Sr2Cu3AgGe4 in P-4m2 was studied in r2SCAN meta-GGA, where its formation energy from the elements equals -0.3 eV/atom.
Within r2SCAN+rVV10, InP in P4_2/mnm is found to have a mean net atomic charge of In from Bader analysis of 0.98 e and a mean net atomic charge of P from Bader analysis of -0.98 e.
Sc4IrAu2Zn in R-3m was studied in r2SCAN meta-GGA, where its average atomic basin volume of scandium from Bader analysis equals 10.9 Å^3, its average atomic basin volume of iridium from Bader analysis equals 28.6 Å^3, its average atomic basin volume of gold from Bader analysis equals 27.7 Å^3 and its average atomic basin volume of zinc from Bader analysis equals 20.5 Å^3.
YAl3Ge3 in R-3 was studied in r2SCAN meta-GGA, where its occupation n_4p per Ge atom equals 3.2 and its Ge 4p-band center vs. EF (occupied states) equals -3.01 eV.
Ir-193 Moessbauer spectrometry of Ca2BiIrO8 in Cmmm was studied in r2SCAN meta-GGA, where its δIS (Ir, rel. to Ir metal) equals 1.83 mm/s.
Cr2GeS4 in Fd-3m was studied in r2SCAN meta-GGA, where its net magnetization equals 0.9 μB per atom.
Ni5(PO4)4 in P-1 was studied in r2SCAN+U, where its slope of Eg versus pressure equals 29.8 meV/GPa, its computed volumetric deformation potential of the energy gap equals -2.17 eV, its computed change in the smallest direct energy gap per unit volumetric strain equals -1.82 eV, its log-log slope of magnetic moment versus volume equals 0.70 and its bulk modulus under hydrostatic loading equals 72.8 GPa.
BaSbSe2F in P-1 was studied in r2SCAN+rVV10, where its m*e (∥ layers) equals 0.35 m₀, its conduction-band density-of-states effective mass equals 1.1 m₀, its effective density of states in the conduction band at 300 K equals 2.7e+19 cm^-3, its energy separation between the two lowest conduction bands equals 0.32 eV, its hole mass equals 2.9 m₀ and its in-plane hole mass equals 2.0 m₀.